crystal & space group & case & theory & remark & result \\
\hline
Sc$_{2}$RhIr & P4/mmm & 193Ir Mössbauer resonance & r2SCAN & - & quadrupole splitting (Ir) 0.05 mm/s \\
Cs$_{2}$HgUCl$_{6}$ & P2$_{1}$/m & - & r2SCAN+rVV10 & - & field gradient Vzz (Hg) -4.21 ×10²¹ V/m²; field gradient's asymmetry (Hg) 0.54; quadrupole coupling size (Hg) 39.4 MHz; highest NQR line (Hg) 20.6 MHz \\
Cr$_{3}$O$_{4}$ & I4$_{1}$/amd & - & r2SCAN & - & Curie Weiss temperature -42 K \\
TiO$_{2}$(B) & C2/m & Cl incorporated on the O sublattice (Cl$_{O}$), Wyckoff 4i, x = 0.13, y = 0, z = 0.5, growth conditions giving the defect its lowest formation energy & r2SCAN with HSE06 band edges & further charges may be stable & formation energy with Fermi level in mid gap -0.62 eV \\
V$_{2}$Co$_{3}$Pt$_{4}$ & C2/m & - & r2SCAN + spin-orbit coupling & - & orbital moments (spins along [0.37 0 1], V) -0.012 μB \\
F-43m SiGe(110) grown on I-42d ZnSiAs$_{2}$(110) & - & - & HSE06 & not checked against measurements & valence offset (film less substrate) 0.50 eV; conduction offset (film less substrate) -0.16 eV \\
cinnabar (HgS) & P3221 & S vacancy & DD-RSH-CAM & further charges may be stable & transition level above valence band (+2/0) 1.00 eV; transition level below conduction band (+2/0) 1.36 eV \\
IrSn$_{2}$/AlGaN$_{2}$(10-10) & - & - & r2SCAN with HSE06 band edges & this method failed its lab check & electron barrier 1.86 eV; hole barrier 2.32 eV \\
(NH$_{4}$)$_{2}$Fe(C$_{2}$O$_{4}$)Cl$_{3}$·2H$_{2}$O & P2$_{1}$/m & - & r2SCAN + spin-orbit coupling & - & orbital moments (spins along [1 0 0.86], Fe) 0.024 μB; orbital moments (spins along [−0.88 0 1], Fe) 0.023 μB \\
La$_{3}$Ga$_{3}$Ge & Imm2 & - & r2SCAN & - & field gradient Vzz (Ge) -5.93 ×10²¹ V/m²; field gradient's asymmetry (Ge) 0.18; quadrupole coupling size (Ge) 28.1 MHz; highest NQR line (Ge) 4.67 MHz \\
RuPtAg & P4/nmm & - & r2SCAN & - & quadrupole coupling size (Ru) 7.01 MHz; highest NQR line (Ru) 2.10 MHz; field gradient Vzz (Pt) 10.1 ×10²¹ V/m²; field gradient's asymmetry (Pt) 0.00 \\
ZnBeTe$_{2}$ & Pmn2$_{1}$ & - & r2SCAN + spin-orbit coupling & - & undoped Seebeck coefficient (a, 900 K) 170 μV/K; undoped Seebeck coefficient (b, 900 K) -634 μV/K; undoped Seebeck coefficient (c, 900 K) 258 μV/K \\